At the PBE level, the (11-20) face of ordered Cd0.5Hg0.5Se (P3m1, trigonal) (6.6 Å thick film) shows an ionization energy of 5.70 eV.
At the PBEsol level, a film with its surfaces parallel to the (101) planes of GeO2 (germanium dioxide) (~7 Å thick) shows an ionization energy of 7.32 eV.
At the r²SCAN level, a nanosheet of InSbTe3 (remark: doubtful) shows an ionization energy of 4.92 eV.
At the r²SCAN level, a nanosheet of HfSSe (C2/m, monoclinic) (2 monolayers) shows an ionization energy of 6.01 eV.
According to PBE, the (100) face of Ge2Si (I-4m2, tetragonal) (H-terminated 6.0 Å slab) has an ionization energy of 4.70 eV.
According to LDA, the (10-10) face of wurtzite zinc selenide (P6_3mc, hexagonal) (10.5 Å thick film) has an ionization energy of 5.89 eV. Measurements on ZnSe (F-43m) find an ionisation energy of 6.82 eV (vacuum-cleaved surface).
At the HSE06@PBE level, the (010) face of Ba2LaTaO6 (C2/m, monoclinic) (9.1 Å thick film) shows an ionization energy of 6.17 eV.
At the PBE+D3(BJ) level, the (11-20) face of GaAlNP (R3m, rhombohedral) (5.3 Å thick film) shows an ionization energy of 5.26 eV.